{"formula": "InCoCu2Sn8", "sg": "I4/mmm", "xc": "MACE-MPA-0 (machine-learned potential)", "C44 [GPa]": 6.49, "Voigt-Reuss-Hill Poisson ratio ν_VRH": 0.430, "longitudinal wave velocity of the polycrystalline aggregate [km s⁻¹]": 3.157, "transverse wave speed cT in a polycrystalline solid [km s⁻¹]": 1.105, "Debye characteristic temperature from elastic data [K]": 129.1}
{"formula": "Cu2HgIn2Se5", "sg": "Cm", "xc": "r²SCAN+SOC", "ΔHf [eV per atom]": -0.50}
{"formula": "ordered MgIn1.5Ga0.5O4", "sg": "R-3m", "xc": "GGA-PBEsol", "hole eff. mass (directional harmonic avg.) [m0]": 1.326, "G_VRH [GPa]": 62.73, "E_VRH [GPa]": 164.7, "C11 [GPa]": 238.8, "C12 [GPa]": 106.8}
{"formula": "Cu2ZnBr4", "sg": "P-42m", "xc": "GGA-PBEsol", "Debye characteristic temperature from elastic data [K]": 177.8}